Calculated properties

formula	case	method	remark	log10[uptake rate on Cu(111) / uptake rate on SiO2] at 250 °C	log10[uptake rate on Cu(111) / uptake rate on SiO2] at 350 °C
clean Cu(111) vs. amorphous SiO2 with 4.1 OH/nm²	initial uptake of Hf(NO3)4 after the inhibitor aniline (100 Pa; a layer with a one-molecule gap in each cell wherever it stays), precursor pressure of 10 Pa	transition-state theory on r2SCAN+rVV10 (no better than guessing on published processes)	this method missed its lab check on sticking probabilities; first steps on ideal surfaces, not a film's selectivity; one patch of a glass that a learned potential made; the slab has a lower form; this approach missed its lab check on selectivity; uptake on Cu(111) is rough	-11.7	3.2